First-principles data

| formula | space group | system | theory | cell volume per atom [Å³/atom] |
|---|---|---|---|---|
| Ti8SiC3 | R-3m | -1.2% biaxial strain in the (10-10) plane | PET-OMat-S (machine-learned potential) | 14.6 |